First-principles data

RPBE//rev-vdW-DF2 run on CH3NH(ads) on IrAl(110) with Al/Ir termination (remark: the same calculation in rev-vdW-DF2 missed its lab check) finished: formation energy (gas-phase references: CH4, NH3, H2) = 1.19 eV
r2SCAN+rVV10//rev-vdW-DF2 run on TiF2 adsorbed on Si/Ti-terminated Ti5Si3(0001) (remark: the same calculation in rev-vdW-DF2 missed its lab check; run without spin, with rev-vdW-DF2's change with spin added; the program warned about an electronic state) finished: formation energy (reference species: Ti(s), HF(g), H2(g)) = -4.92 eV
r2SCAN run on interstitial O in amorphous In-Zn-O with an In/Zn atomic ratio of 2/1, at a site where it rests at charge 0 as a peroxide ion, with O bonded to In at 2.18 Å, In at 2.28 Å, In at 2.38 Å, In at 2.59 Å, and O bonded to In at 2.23 Å, In at 2.33 Å, In at 2.49 Å, Fermi level at the conduction band minimum, against ½O2 (remark: a learned potential made the glass; not checked against measurements, and a related check on crystals missed; a single hole may be bound too weakly; one site in one model; a lower form of another sort isn't counted) finished: formation energy in charge state -1 = 0.48 eV
optB88-vdW//rev-vdW-DF2 run on CH3NCH adsorbed on Si-terminated ZrSi2(021) (axes c < a < b) (remark: the same calculation in rev-vdW-DF2 missed its lab check) finished: formation energy (gas-phase references: CH4, NH3, H2) = 1.51 eV